First-principles data

Experiment gives unstrained AlN (P63mc) an electronic permittivity of 4.6. Experiment gives unstrained AlN (wurtzite, P63mc) a refractive index of 2.15 (300 K, infrared). DFT-LDA gives wurtzite AlN (+2.25% shear, axes [0001] and [1-100]) a ⟨ε_∞⟩ of 4.476 and a n_avg (long-wavelength limit, mean over directions) of 2.116.
r²SCAN gives Ti2CSi (Pmmn) (at 3 GPa) a density of states within about 0.2 eV of the Fermi energy of 0.346 states/eV per atom.
r²SCAN gives W2MoO9 (Cmmm) a ΔE_f of -2.19 eV atom⁻¹.
GGA-PBE gives Fe2CoPd3Ni2 (No. 38) a density of states within about 0.2 eV of the Fermi energy of 0.661 states/eV per atom, a spin polarization P close to the Fermi level of -57.12 % and a maximum site-projected spin moment of 3.024 Bohr magnetons.